First-principles data

compound & symmetry & functional & calculated smallest direct gap [eV] \\
\hline
trigonal Pb$_2$MgSe$_3$ & P-3m1, #164 & HISS+SOC & 0.713 \\